| compound | system | functional | remark | result |
|---|---|---|---|---|
| otherwise clean Si(001)-2×1 | reaction C(CH3)3* → H* + CH2C(CH3)2(g) (β-hydride elimination; the group's β H atom goes to a surface Si atom that is two bonds from its site) at the two atoms of one dimer (Si-C(CH3)3 and Si-H), 2.36 nm² cell | r2SCAN+rVV10 | a state with two lone dangling bonds may have a lower, spin-polarized form | length of the new H-Si bond in the product 1.49 Å |
| otherwise clean Si(001)-2×1 with one Ge atom replacing the atom at the nearest equivalent top site not bonded to the site | reaction SiH3* → SiH2* + H* (decomposition of an adsorbed fragment; the group's H moves to a surface Si atom that is three or more bonds from its site, and its Si atom bonds to a surface Ge atom that is two bonds from its site) at the two atoms of one dimer (Si-SiH3 and Si-H), 2.36 nm² surface cell | r2SCAN+rVV10 | - | length of the new H-Si bond in the product 1.49 Å; length of the new Si-Ge bond in the product 2.45 Å |
| otherwise H-passivated 4H-SiC(000-1) surface with bilayer-high steps | reaction C2H5* → H* + C2H4(g) (β-hydride elimination; the group's β H atom goes to the Si atom that bore the alkyl) at two neighbouring atoms of a step's edge (Si-C2H5 and Si-H), 2.62 nm² surface cell | r2SCAN+rVV10 | - | length of the new H-Si bond in the product 1.50 Å |
| Cl-terminated Si₀.₇₅Ge₀.₂₅(001)-(2×1), pseudomorphically strained to Si (−1.0%) | reaction SiH4(g) + Cl* → H* + SiH3Cl(g) (exchange with a surface group; the two bonds swap partners) at a surface Si atom, 2.36 nm² surface cell | r2SCAN+rVV10 | one random arrangement of the alloy | length of the new H-Si bond in the product 1.49 Å |